Simulation summary

formula, symmetry, system, method, remark, result
CoAuS2, P63/mmc, -, HSE06+SOC, -, undoped thermopower at 600 K with ∇T along a -122 μV/K
LaAuZnGa2, I-4m2, 197Au Mössbauer spectroscopy, r2SCAN, -, Au quadrupole splitting -1.03 mm/s; electric field gradient V_zz at Au -9.68 ×10²¹ V/m²; η_Q(Au) 0.00
inverse spinel zinc orthostannate, Imma, "zinc self-interstitial (Zn_i), growth conditions giving the lowest defect formation energy", r2SCAN with HSE06 band edges, further charges may be stable, "E_f(q = +1, E_F = E_VBM) -0.34 eV"
ordered Hf0.75Ti0.25O2, P-1, "hafnium monovacancy (V_Hf), Wyckoff position 2i (0.22, 0.29, 0.48), at the chemical potential limit that most favours the defect", r2SCAN with HSE06 band edges, -, "E_f(q = +1, E_F = E_VBM) 5.36 eV; E_f(q = 0, E_F = E_VBM) 6.32 eV; E_f(q = -1, E_F = E_VBM) 7.66 eV; E_f(q = -4, E_F = E_VBM) 13.05 eV"
SrNiN, P4/mmm, -, r2SCAN, -, Ni quadrupolar coupling constant C_Q (absolute value) 9.87 MHz; frequency of the uppermost Ni NQR line 4.94 MHz; electric field gradient V_zz at N -2.47 ×10²¹ V/m²; η_Q(N) 0.00; N quadrupolar coupling constant C_Q (absolute value) 1.22 MHz; frequency of the uppermost N NQR line 0.914 MHz
HgOsO4, C2/c, -, r2SCAN+rVV10, -, T_vis of a 10 nm film 82 %
OsICl6, C2/m, -, r2SCAN+rVV10, -, electric field gradient V_zz at Os 27.1 ×10²¹ V/m²; η_Q(Os) 0.02; Os quadrupolar coupling constant C_Q (absolute value) 564 MHz; frequency of the uppermost Os NQR line 282 MHz
La5RhGe2, Pbam, -, r2SCAN, -, Curie-Weiss temperature θ_CW 47 K
aluminum fluoride (AlF3), P4/nmm, "substitutional germanium on the aluminum site (Ge_Al), growth environment most conducive to this defect, lattice site 2c (0.25, 0.25, 0.09)", r2SCAN with HSE06 band edges, -, "E_f(q = 0, E_F = E_VBM) 1.58 eV"
Ba2Pt3AuGa4, P-4m2, 197Au Mössbauer spectroscopy, r2SCAN, -, Au quadrupole splitting 2.47 mm/s; electric field gradient V_zz at Au 23.3 ×10²¹ V/m²; η_Q(Au) 0.00
GdV(PO4)2, C2, -, r2SCAN+U, -, Gd RMS displacement per axis at 0 K 0.034 Å; V RMS displacement per axis at 0 K 0.038 Å; P RMS displacement per axis at 0 K 0.039 Å; O RMS displacement per axis at 0 K 0.056 Å
BaYAuSe3, Cmcm, 197Au Mössbauer spectroscopy, r2SCAN+rVV10, -, Au quadrupole splitting -1.00 mm/s; electric field gradient V_zz at Au -8.34 ×10²¹ V/m²; η_Q(Au) 0.92